Calculations on a neutral Sn-on-S antisite (site 3 of 3) in Zr2Sn2S3Se5 in P3m1 (36-atom cell, from the pure elements) with r2SCAN+rVV10 yield a ΔEf of 4.19 eV. Calculations on the Ca_Ir^× defect in Ca3Ir2B in C2/c, monoclinic (24-atom cell, from the pure elements) with PET-OMAD-S (machine-learned potential) yield a ΔEf of 2.69 eV. Calculations on the Vac_Ga^× defect (site 4 of 5) in Ba2InGa7 in P-4m2, tetragonal (30-atom cell, from the pure elements) with HSE06 (remark: doubtful: it includes the strain energy of another functional's geometry) yield a ΔEf of 1.52 eV. With PET-OMat-S (machine-learned potential), we obtain for the In_Ga^× defect (site 3 of 3) in Ba2In3Ga4Sn in P-4m2, tetragonal (30-atom cell, from the pure elements) a ΔEf of 0.12 eV. With PET-OMat-S (machine-learned potential), we obtain for the Zr_Nb^× defect (site 2 of 2) in ZrNb4CrC6 in P2/m, monoclinic (24-atom cell, from the pure elements) (remark: not the ground state) a ΔEf of -0.60 eV. Calculations on the Ga_i^× defect in In3GaN4 in Cm, monoclinic (32-atom cell, from the pure elements) with HSE06 (remark: doubtful: it includes the strain energy of another functional's geometry) yield a ΔEf of 4.86 eV. With r2SCAN, we obtain for the Vac_Sr^× defect in SrMg9Y2 in R-3m, rhombohedral (48-atom cell, from the pure elements) a ΔEf of 2.34 eV. With r2SCAN+SOC, we obtain for the In_Sb^× defect (site 3 of 3) in In3AlAsSb3 in P3m1, trigonal (32-atom cell, from the pure elements) (remark: doubtful: it includes the strain energy of another functional's geometry) a ΔEf of 1.45 eV. With PET-OMAD-S (machine-learned potential), we obtain for a neutral In vacancy (site 3 of 4) in In2GaAlSb4 in Pm (32-atom cell, from the pure elements) a ΔEf of 2.17 eV. Calculations on the Vac_Si^× defect (site 1 of 3) in La2RhNi3Si4 in P-4m2, tetragonal (30-atom cell, from the pure elements) with r2SCAN yield a ΔEf of 2.27 eV. With HSE06, we obtain for the Pd_Bi^× defect in Mg2PdBi in P4/mmm, tetragonal (32-atom cell, from the pure elements) (remark: doubtful: it includes the strain energy of another functional's geometry) a ΔEf of -1.39 eV. With PBEsol+D3(BJ), we obtain for the Vac_In^× defect (site 3 of 5) in In5GaP5As in P3m1, trigonal (48-atom cell, from the pure elements) (remark: doubtful: it includes the strain energy of another functional's geometry) a ΔEf of 4.01 eV. Calculations on the In_Mg^× defect in MgTi4InC2 in P-6m2, hexagonal (32-atom cell, from the pure elements) with PBEsol yield a ΔEf of -1.12 eV. Calculations on the Vac_In^× defect in In2GaAlN4 in Amm2, orthorhombic (32-atom cell, from the pure elements) with PET-OMat-S (machine-learned potential) yield a ΔEf of 5.52 eV. With rVV10, we obtain for a neutral Ta-on-Te antisite in ZrTaSe2Te2 in P-3m1 (24-atom cell, from the pure elements) a ΔEf of 2.71 eV. Calculations on a neutral Hf vacancy (site 6 of 6) in Hf6TiC5N2 in Cm (42-atom cell, from the pure elements) with HSE06 (remark: doubtful: it includes the strain energy of another functional's geometry) yield a ΔEf of 6.95 eV. Calculations on the Sn_Si^× defect (site 3 of 13) in Sn3Si13 in Cm, monoclinic (48-atom cell, Sn-rich) with N12 (remark: doubtful: it includes the strain energy of another functional's geometry) yield a ΔEf of 0.04 eV. With PBEsol, we obtain for a neutral Cr vacancy in Na2CrO4 in I-42m (28-atom cell, from the pure elements) a ΔEf of 14.69 eV. Calculations on the Vac_S^× defect (site 1 of 3) in MgZn5S3Te3 in P3m1, trigonal (36-atom cell, from the pure elements) with PBEsol yield a ΔEf of 3.46 eV. With SOGGA, we obtain for the Vac_Ca^× defect (site 2 of 2) in CaF2 in P-62m, hexagonal (27-atom cell, F-rich) (remark: doubtful: the cells may differ in a second way, such as a distortion that only some of them made, so their differences needn't come from the stated change) a ΔEf of 0.87 eV. Calculations on the Vac_Al^× defect (site 2 of 3) in In2Al3P5 in Cm, monoclinic (30-atom cell, from the pure elements) with r2SCAN yield a ΔEf of 5.31 eV. Calculations on the C_i^× defect in Zr2NbPt9 in P4/mmm, tetragonal (24-atom cell, from the pure elements) with r2SCAN+rVV10 yield a ΔEf of 2.47 eV. With PET-OMat-S (machine-learned potential), we obtain for the Se_i^× defect in Cd3Se2Te in I-4m2, tetragonal (30-atom cell, from the pure elements) a ΔEf of 1.15 eV. With LDA, we obtain for the Vac_Hf^× defect (site 1 of 2) in a sheet of Hf3PtS8 (36-atom cell, from the pure elements) (remark: doubtful: it includes the strain energy of another functional's geometry) a ΔEf of 9.50 eV. With r2SCAN, we obtain for the Vac_Rh^× defect (5-fold site) in CaRh2Ge2 in P4/nmm, tetragonal (30-atom cell, from the pure elements) a ΔEf of 1.38 eV. Calculations on a neutral Pt vacancy (12-fold site) in LaPt3B in Pm (30-atom cell, from the pure elements) with PBEsol yield a ΔEf of 2.43 eV. Calculations on the Vac_As^× defect (next to 2 Ga and 2 In) in InGa2Al3As6 in Pmm2, orthorhombic (24-atom cell, from the pure elements) with WC (remark: doubtful: it includes the strain energy of another functional's geometry) yield a ΔEf of 2.40 eV. With r2SCAN, we obtain for the Pd_i^× defect in Pd3Bi2S2 in I213, cubic (28-atom cell, from the pure elements) a ΔEf of 0.59 eV. With HSE06+D3(BJ), we obtain for the Vac_Se^× defect (next to 1 Hf and 2 Zr) in Hf3ZrS4Se4 in P2/m, monoclinic (24-atom cell, from the pure elements) (remark: doubtful: it includes the strain energy of another functional's geometry) a ΔEf of 4.21 eV. Calculations on a neutral Mo-on-Ta antisite (site 1 of 2) in ZrTa2MoS8 in Pmm2 (24-atom cell, from the pure elements) with r2SCAN+rVV10 (remark: doubtful) yield a ΔEf of 0.96 eV. Calculations on a neutral Te interstitial in AgAl2Te4 in P-42m (28-atom cell, from the pure elements) with WC (remark: doubtful: it includes the strain energy of another functional's geometry) yield a ΔEf of 0.61 eV. With r2SCAN, we obtain for the Ag_Ti^× defect (next to 3 Ag, 5 Al, 4 Cu and 4 Ti) in Ti2AgCuAl2 in Amm2, orthorhombic (36-atom cell, from the pure elements) a ΔEf of 0.97 eV.